Calculated properties

Task: estimate the transition-state theory on rev-vdW-DF2//r2SCAN+rVV10 result for the reaction SbH* → Sb* + H* (decomposition of an adsorbed fragment; the group's H moves to a surface Ge atom that is two bonds from its site) bridging the two atoms of one dimer (Ge and Ge) on otherwise bare Si(001) 2×1 surface whose outermost layer is Ge (A_cell = 2.36 nm²) (remark: r2SCAN+rVV10 missed its lab check on barriers; a spin crossing wasn't calculated; the path was followed in a higher electronic state).
Answer: log10 of the rate constant of crossing the barrier in s⁻¹ (400 °C) 7.8, log10 of the rate constant of crossing the barrier in s⁻¹ (600 °C) 9.0, log10 of the rate constant of crossing the barrier in s⁻¹ (800 °C) 9.7 and log10 of the rate constant of crossing the barrier in s⁻¹ (1000 °C) 10.2

Task: estimate the LDA on r2SCAN+rVV10 geometries result for the 10-cation-layer rutile (P42/mnm) TiO2(001) slab in vacuum ((2×2) surface cell of 84 Å², 4 HF adsorbed per side) (remark: not checked against measurements; sensitive to the arrangement of H).
Answer: magnitude of the difference between its faces' vacuum levels 0.01 eV

Task: estimate the ωB97X-D3(BJ) result for the gas-phase TS for protolytic formation of Ga(CH3)(OH)2 from Ga(CH3)2(OH) and H2O with release of CH4 (on the singlet potential energy surface).
Answer: Ga-C distance (breaking bond) 2.19 Å, Ga-C Mayer bond order (breaking bond) 0.57, H-O distance (breaking bond) 1.24 Å, H-O Mayer bond order (breaking bond) 0.44, Ga-O distance (forming bond) 1.97 Å and Ga-O Mayer bond order (forming bond) 0.62

Task: estimate the r2SCAN-D4/SMD//B3LYP-D4 result for the aqueous cleavage of the Si-Si bond of SiH(OSiH3)(SiH3)-SiH3 (a cluster model of silicon's native oxide) by F⁻ with NH4⁺ (associative reaction path, 1 M etchant as a preformed complex, 3 added explicit waters) (remark: this method missed its lab check).
Answer: Gibbs energy barrier at 25 °C (largest rise from the reactants or any minimum reached first) 81.0 kJ/mol and log10 of the Eyring rate per bond in s⁻¹ (25 °C, 1 mol/L of preassociated etchant) -1.4

Q: What does HSE06-D3(BJ)//r2SCAN+rVV10 give for the etch step (*O)3Si(OCH3) + HF(g) + NH3(g) → (*O)2SiF(OCH3) + *OH + NH3(g) (HF breaking the Si-O back bond, with NH3 as the proton's relay) on α-cristobalite SiO2(101) at 4.9 OCH3/nm² (A_cell = 1.63 nm²) (remark: r2SCAN+rVV10 missed its lab check on barriers; a better way to the gas may need less)?
A: The overall barrier (largest rise from any state to a later one, desorption included) is 1.55 eV.

Q: What does DFT (r2SCAN) give for an O vacancy plus H close to the interface between monoclinic-phase HfO2(001) and amorphous SiO2 (located in the monoclinic-phase HfO2, 1.5 Å off interface #1) (remark: one site in one model; shallow levels aren't counted; the passivant doesn't stay bonded at the defect; the defect moves or rebonds away from this site; includes a wider rearrangement of the stack; its depth differs with its charge)?
A: The stable charge with the Fermi level at the VBM of monoclinic HfO2 is 3 e and the stable charge with the Fermi level at the CBM of monoclinic HfO2 is -1 e.

Task: estimate the transition-state theory with Eckart tunneling on ωB97M-V//ωB97X-D3(BJ) result for the ligand redistribution Sn(C2H5)2(CH3)2(g) + Zn(C2H5)2(g) → Sn(C2H5)3(CH3)(g) + Zn(C2H5)(CH3)(g) (remark: not checked against measurements).
Answer: log10 of the rate constant in cm³ molecule⁻¹ s⁻¹ (100 °C, high-pressure limit) -35.4, log10 of the rate constant in cm³ molecule⁻¹ s⁻¹ (200 °C, high-pressure limit) -31.5, log10 of the rate constant in cm³ molecule⁻¹ s⁻¹ (300 °C, high-pressure limit) -28.9 and log10 of the rate constant in cm³ molecule⁻¹ s⁻¹ (400 °C, high-pressure limit) -27.0

Task: estimate the r2SCAN+rVV10//rev-vdW-DF2 result for solid Os(C5Me5)H5 (crystal type: molecular, space group: P21212, formula units per primitive cell: 4) (remark: the same calculation in rev-vdW-DF2 missed its lab check on differences between like compounds; melting and decomposition are ignored; a very soft mode may overstate the entropy and pressure).
Answer: log10 of the vapor pressure in Pa (25 °C) -0.8, log10 of the vapor pressure in Pa (50 °C) 0.5, log10 of the vapor pressure in Pa (100 °C) 2.4, log10 of the vapor pressure in Pa (150 °C) 3.9 and sublimation temperature at a vapor pressure of 1 Torr 365 K

Q: What does optB88-vdW//rev-vdW-DF2 give for CH3C(CH2)CH2 adsorbed on Al/Cu-terminated η2-CuAl(001) (axes b < c < a) (remark: the same calculation in rev-vdW-DF2 missed its lab check)?
A: The formation energy (against CH4(g) and H2(g)) is 2.22 eV.

Task: estimate the RPBE//r2SCAN+rVV10 result for the etch reaction HfF4(s) + en(g) → HfF4(en)(g) (en = ethylenediamine) of HfF4 bulk phase in C2/c (remark: only r2SCAN+rVV10 has a lab check's verdict).
Answer: overall reaction energy per atom removed -0.71 eV

Q: What does DD-r2SCAN give for Mo(Ga) in beta-Ga2O3 in C2/m (Ga site, CN = 6 (O), d_avg = 2.00 Å, M = 2 μB (q = +1), 3 μB (q = 0)) (remark: the host also self-traps holes; such values missed their lab check)?
A: The vertical emission energy if radiative (hole capture at charge 0) is 2.59 eV and the vertical photoionization energy (hole release from charge +1) is 4.70 eV.

Q: What does DLPNO-CCSD(T)/CBS//B3LYP-D4 plus ωB97M-V/SMD solvation give for the aqueous reaction H3PO4 + Si(OH)3(OSi(OH)(OSi(OH)3)2) → Si(OH)(OSi(OH)3)2(OP(O)(OH)2) + Si(OH)4 (undissociated molecules at 1 mol/L in pure water, no explicit solvent) (remark: checked against only a few measurements)?
A: The Gibbs energy of reaction at 25 °C is 3.0 kJ/mol.